Computed values

DFT-PBEsol predicts that the band of the O-H stretch of hydrogen-bonded OH bonded to two Al (the higher in wavenumber of 2 such; one mode per cell) at the reacting site before the step O-SiMe3* + Al2Me6 → O-Al2Me5* + SiMe4 (earlier: SiMe3(NMe2) binds at O-H and loses NMe2 as HNMe2) on OH-terminated α-Al2O3(0001) with 15.3 bridging OH nm⁻² (1.4 nm² surface cell) (remark: such values missed their lab check in r2SCAN+rVV10) has a ν̃_harm of 3674 cm-1. rev-vdW-DF2 predicts that a bilayer of GaSe-type Ga2SSe (Se-Ga-Ga-S from the bottom) on GaS in AbbA CaaC stacking (stacking sequence read from the bottom up, capital letters denote anions, lattice-matched by strain) (remark: not checked against measurements) has a potential step (top vacuum minus bottom vacuum) of -214.9 mV, an interlayer shear mode (SM) frequency for rigid layers of 15.2 cm-1 and an ω_LBM (rigid layers) of 28.2 cm-1.